We ran DD-PBE0 on HSE06 geometries on N on Si's site in beta-Si3N4 (P63/m) (charge +2, spin 1/2, about Cs symmetry, nucleus: N with 3 Si at 1.72 to 1.73 Å, 2.8 Å from the atom with the most spin, mean of 2 alike) and found that its a_iso(¹⁴N) is 1.45 MHz, its axial part b of the ¹⁴N hyperfine interaction (A∥ = a_iso + 2b) is 1.15 MHz, its quadrupolar coupling constant C_Q for nitrogen-14 is -2.30 MHz and its N↑ − N↓ in the atom's Voronoi cell is 0.016 electrons.